1. CaLaCrTaO6 (space group Pc, #7): DFT-HSE06 max abs(m) in Cr atomic spheres 3.07 μ_B
2. In2Ga4Al (space group Cmmm): DFT-r2SCAN E_form 0.11 eV per atom
3. MoFe2GaN (space group P4/mmm, #123): DFT-r2SCAN incompressibility 213 GPa
4. KCuP3O9 (space group P1, #1): DFT-r2SCAN m*_DOS (electrons) 10 mₑ, conduction-band effective DOS at 300 K 8.5e+20 cm^-3, E(next same-spin CB) − E(lowest CB) 3.36 eV, separation between Ec↑ and Ec↓ 3.33 eV, hole effective mass mh* 36 mₑ, density of states effective mass of holes 11 mₑ
5. Ti9ZnIn2 (space group P4/mmm, #123): DFT-r2SCAN volume-normalised absorption cross-section of a small spherical particle in water over 400–700 nm 15 μm²/μm³, volume-normalised absorption cross-section of a small spherical particle in water over 700–1350 nm 3.8 μm²/μm³
6. RbHgF5 (space group C2/m, #12): DFT-r2SCAN zz component of the Rb electric-field-gradient tensor in its principal axis system -2.96 ×10²¹ V/m², rubidium electric field gradient (EFG) asymmetry parameter 0.61, absolute value of the nuclear quadrupole coupling constant of rubidium 9.55 MHz, highest Rb NQR frequency 5.06 MHz
7. Pd2PtBi (space group P4/mmm): DFT-r2SCAN number of 4d electrons per palladium atom in filled states 9.3, EF-referenced center of mass of the occupied Pd 4d partial DOS -2.95 eV, number of 5d electrons per platinum atom in filled states 9.1, EF-referenced center of mass of the occupied Pt 5d partial DOS -3.12 eV, number of 6s electrons per bismuth atom in filled states 1.8, EF-referenced center of mass of the occupied Bi 6s partial DOS -11.48 eV
8. K2TbYSe4 (space group P2/m, #10): r²SCAN+rVV10 NN Tb–Se separation 2.88 angstrom, NN Y–Se separation 2.88 angstrom, NN K–Se separation 3.27 angstrom
9. K3NaZn2Ge2 (space group Pm, #6): DFT-r2SCAN me* 0.60 mₑ
10. PbGa2S4 (space group Fddd, #70): DFT-r2SCAN E_hull 0.0 meV atom⁻¹, cohesive energy (E_coh) 3.72 eV per atom, ρ_calc 4.81 g/cm3, formation energy with SOC -0.776 eV per atom [expt.: density = 4.94 g/cm³ (orthorhombic, calculated from X-ray cell)]
11. Li2MoOF5 (space group Cm): r²SCAN+U magnetic moment per atom 0.11 μ_B/atom
12. Zr6C2NS3 (space group C2/m, #12): DFT-r2SCAN reflectance (λ = 450 nm) 34 %, reflectance (λ = 550 nm) 42 %, reflectance (λ = 633 nm) 53 %, reflectance (λ = 650 nm) 54 %
13. CsZnScSe3 (space group Cmcm): r²SCAN+rVV10 m*_DOS (electrons) 2.8 mₑ, conduction-band effective DOS at 300 K 1.2e+20 cm^-3, CB1–CB2 separation 0.03 eV, hole effective mass mh* 0.58 mₑ, density of states effective mass of holes 1.0 mₑ, effective density of states in the valence band at 300 K 2.6e+19 cm^-3
14. Pd8AsS2 (space group C2/m, #12): DFT-r2SCAN absolute value of the nuclear quadrupole coupling constant of sulfur 3.08 MHz, highest S NQR frequency 1.75 MHz
15. Ni6GaTe2 (space group I4mm, #107): DFT-r2SCAN number of 5s electrons per tellurium atom in filled states 1.8, EF-referenced center of mass of the occupied Te 5s partial DOS -12.54 eV, number of 5p electrons per tellurium atom in filled states 4.3, EF-referenced center of mass of the occupied Te 5p partial DOS -4.63 eV
16. NbPtB (space group Cmcm, #63): DFT-r2SCAN volume-normalised absorption cross-section of a small spherical particle in water over 400–700 nm 11 μm²/μm³, volume-normalised absorption cross-section of a small spherical particle in water over 700–1350 nm 3.8 μm²/μm³
17. La3SbPN (space group P2_1/m, #11): r²SCAN+rVV10 volume-normalised absorption cross-section of a small spherical particle in water over 400–700 nm 10 μm²/μm³, volume-normalised absorption cross-section of a small spherical particle in water over 700–1350 nm 2.7 μm²/μm³
18. Nb3CSb (space group Cmcm): DFT-r2SCAN number of 5p electrons per antimony atom in filled states 3.4, EF-referenced center of mass of the occupied Sb 5p partial DOS -4.28 eV
19. Sc2Ag4Zn5 (space group Fmmm): DFT-r2SCAN imaginary dielectric function ε2 (interband only) at 3 eV 9.9, imaginary dielectric function ε2 (interband only) at 5 eV 6.1
20. Pd3AuSn2 (space group P-3m1, #164): DFT-r2SCAN avg. Im ε_inter for λ from 800 to 2500 nm 28
21. Ag5AuF6 (space group C2/m, #12): DFT-r2SCAN NN Au–F separation 2.00 angstrom, NN Ag–F separation 2.28 angstrom
22. CaMg5Pt2 (space group Immm, #71): DFT-r2SCAN imaginary dielectric function ε2 (interband only) at 3 eV 4.9, imaginary dielectric function ε2 (interband only) at 5 eV 2.9
23. Sc2O2S (scandium oxysulphide) (space group Fddd, #70): DFT-r2SCAN ρ_calc 3.69 g/cm3
24. La2MnSnO6 (space group R-3): r²SCAN+U E_hull 20 meV atom⁻¹, ρ_calc 6.74 g/cm3, formation energy with SOC -2.918 eV per atom